Compound & Space group & System & Theory & Remark & Result \\
\hline
4H-SiC & P63mc & Fe on Si's site, 4H polytype, hexagonal (h) Si site, neutral, averaged over directions & PBEsol (partly with r2SCAN force constants) + T-matrix and Boltzmann transport & the same calculation in r2SCAN missed its lab check; from a small supercell, whose images affect the defect strongly & critical defect concentration for a 10% drop in κL at 300 K 7.7e+18 per cm³; critical defect concentration for a 50% drop in κL at 300 K 1.4e+20 per cm³ \\
GaInZnO₄ & R3m & Sn incorporated on the Zn sublattice, ordered model, charge +2, no free-carrier scattering, averaged over directions & r2SCAN + T-matrix and Boltzmann transport & this method missed its lab check on dopants that give free carriers; the defect's scattering is probably a little low; the real, disordered material conducts heat much less well & critical defect concentration for a 10% drop in κL at 300 K 7.3e+19 per cm³ \\
Si & - & substitutional Sn, neutral & PBEsol (partly with r2SCAN force constants) + T-matrix and Boltzmann transport & the same calculation in r2SCAN missed its lab check & critical defect concentration for a 10% drop in κL at 300 K 3.5e+18 per cm³; critical defect concentration for a 50% drop in κL at 300 K 9.2e+19 per cm³ \\
C & Fd3̄m & substitutional Cd, charge +1, 3 unpaired electrons, no free-carrier scattering & PBEsol (partly with r2SCAN force constants) + T-matrix and Boltzmann transport & the same calculation in r2SCAN missed its lab check on dopants that give free carriers; leaves out scattering by the defect's spin or reorientation; from a small supercell, whose images affect the defect strongly & critical defect concentration for a 10% drop in κL at 300 K 1.4e+18 per cm³; critical defect concentration for a 50% drop in κL at 300 K 2e+19 per cm³ \\
rutile SnO2 & P42/mnm & Sb on Sn's site, charge +1, no free-carrier scattering, averaged over directions & r2SCAN + T-matrix and Boltzmann transport & this method missed its lab check on dopants that give free carriers; the defect's scattering is probably a little low & critical defect concentration for a 10% drop in κL at 300 K 2.9e+20 per cm³ \\
alpha-Ga₂O₃ & R3̄c & Si incorporated on the Ga sublattice, charge +1, no free-carrier scattering, averaged over directions & HSE06 (partly with r2SCAN force constants) + T-matrix and Boltzmann transport & the same calculation in r2SCAN missed its lab check on dopants that give free carriers; the defect's scattering is probably a little low & critical defect concentration for a 10% drop in κL at 300 K 1.9e+20 per cm³ \\
GaAs & - & Mo incorporated on the Ga sublattice, charge -1, no free-carrier scattering & r2SCAN + T-matrix and Boltzmann transport & this method missed its lab check on dopants that give free carriers; the defect's scattering is probably a little low; the change in the bonds probably reaches beyond the atoms calculated & critical defect concentration for a 10% drop in κL at 300 K 5.5e+19 per cm³; critical defect concentration for a 50% drop in κL at 300 K 8.1e+20 per cm³ \\
c-BP & - & H incorporated on the P sublattice, neutral, H relaxed off the site & HSE06 (partly with r2SCAN force constants) + T-matrix and Boltzmann transport & the same calculation in r2SCAN missed its lab check; from a small supercell, whose images affect the defect strongly & critical defect concentration for a 10% drop in κL at 300 K 1.9e+18 per cm³; critical defect concentration for a 50% drop in κL at 300 K 2.8e+19 per cm³ \\
zinc-blende InP & F-43m & Te on P's site, charge +1, no free-carrier scattering & r2SCAN + T-matrix and Boltzmann transport & this method missed its lab check on dopants that give free carriers; the defect's scattering is probably a little low & critical defect concentration for a 10% drop in κL at 300 K 1.6e+18 per cm³; critical defect concentration for a 50% drop in κL at 300 K 4.5e+19 per cm³ \\
wurtzite AlN & P63mc & interstitial Cl, charge +1, no free-carrier scattering, averaged over directions & HSE06 (partly with r2SCAN force constants) + T-matrix and Boltzmann transport & the same calculation in r2SCAN missed its lab check on dopants that give free carriers; the defect's scattering is probably a little low & critical defect concentration for a 10% drop in κL at 300 K 3.6e+18 per cm³; critical defect concentration for a 50% drop in κL at 300 K 5.2e+19 per cm³ \\
β-Si3N4 & P63/m & Be on Si's site, charge -2, no free-carrier scattering, averaged over directions & PBEsol (partly with r2SCAN force constants) + T-matrix and Boltzmann transport & the same calculation in r2SCAN missed its lab check on dopants that give free carriers; the defect's scattering is probably a little low; the change in the bonds probably reaches beyond the atoms calculated; this method makes the pure crystal's conductivity far too high; a defect's relative effect may be much too large & critical defect concentration for a 10% drop in κL at 300 K 3.9e+19 per cm³; critical defect concentration for a 50% drop in κL at 300 K 6.4e+20 per cm³ \\
sapphire (Al₂O₃) & - & vacancy on Al's site, charge -3, no free-carrier scattering, averaged over directions & PBEsol (partly with r2SCAN force constants) + T-matrix and Boltzmann transport & the same calculation in r2SCAN missed its lab check on dopants that give free carriers; the defect's scattering is probably a little low; the change in the bonds probably reaches beyond the atoms calculated; a lower structure may have been missed; this charge state may not be the stable one & critical defect concentration for a 10% drop in κL at 300 K 3e+19 per cm³; critical defect concentration for a 50% drop in κL at 300 K 5e+20 per cm³ \\
zinc-blende Ge₀.₅Si₀.₅ & - & Ta incorporated on the Si sublattice, ordered model, charge +1, Ta relaxed off the site, like an interstitial beside a vacancy, no free-carrier scattering & HSE06 (partly with r2SCAN force constants) + T-matrix and Boltzmann transport & the same calculation in r2SCAN missed its lab check on dopants that give free carriers; from a small supercell, whose images affect the defect strongly; the real, disordered material conducts heat much less well & critical defect concentration for a 10% drop in κL at 300 K 1e+18 per cm³; critical defect concentration for a 50% drop in κL at 300 K 1.5e+19 per cm³ \\
bixbyite In2O3 & Ia-3 & F on O's site, charge +1, no free-carrier scattering & HSE06 (partly with r2SCAN force constants) + T-matrix and Boltzmann transport & the same calculation in r2SCAN missed its lab check on dopants that give free carriers; the defect's scattering is probably a little low; the change in the bonds probably reaches beyond the atoms calculated & critical defect concentration for a 10% drop in κL at 300 K 4.5e+20 per cm³ \\
cubic BAs & F4̄3m & Zn interstitial defect, charge +2, no free-carrier scattering & PBEsol (partly with r2SCAN force constants) + T-matrix and Boltzmann transport & the same calculation in r2SCAN missed its lab check on dopants that give free carriers & critical defect concentration for a 10% drop in κL at 300 K 4.2e+17 per cm³; critical defect concentration for a 50% drop in κL at 300 K 4.6e+18 per cm³ \\
MgO & - & Y incorporated on the Mg sublattice, charge +1, no free-carrier scattering & r2SCAN + T-matrix and Boltzmann transport & this method missed its lab check on dopants that give free carriers; the defect's scattering is probably a little low & critical defect concentration for a 10% drop in κL at 300 K 2.4e+19 per cm³; critical defect concentration for a 50% drop in κL at 300 K 4.2e+20 per cm³ \\